Simulation summary

SnP (tin phosphide) (I4mm), -1% isotropic strain within the (001) plane
functional: r2SCAN
density of states within about 0.2 eV of the Fermi level: 0.233 states/eV per atom
mean Fermi velocity: 14.18 10⁵ m/s